Computed values

## SrSbO$_2$Br [Cmcm]
HSE06 hybrid DFT results
volume: 20 Å³/atom

## ZnCuPt [Cmmm]
DFT (PBEsol) results
electron-phonon resistivity at 300 K: 5 uOhm cm